{"formula": "Mo2SrBaO8", "sg": "I-4", "xc": "PBEsol", "mean atomic volume [Å3/atom]": 15}